PBEsol on HSE06 geometries run on Al-doped HfO2/SiO2 gate stack on Si(001), Si dangling bond (backed by three Si) (charge 0; spin moment 1 μB; 0.7 Å into the Si from the Si/SiO2 interface at the channel's upper face; nearest its centre are Si at 0.0 Å, Si at 2.3 Å and Si at 2.3 Å) in a stack (remark: atoms' shifts narrowly missed their lab check; one small model of the interface) finished: defect-induced initial-state Si 2p binding-energy shift averaged over 2 atoms 3.8 Å from the defect center = -0.01 eV, initial-state contribution to the defect-induced O 1s binding-energy shift of an atom 3.8 Å from the defect's center = 0.00 eV, initial-state contribution to the defect-induced O 1s binding-energy shift of an atom 3.9 Å from the defect's center = 0.01 eV, initial-state contribution to the defect-induced Si 2p binding-energy shift of an atom 3.9 Å from the defect's center = 0.01 eV, defect-induced initial-state Si 2p binding-energy shift averaged over 3 atoms 4.0 Å from the defect center = 0.00 eV, initial-state contribution to the defect-induced O 1s binding-energy shift of an atom 4.0 Å from the defect's center = 0.01 eV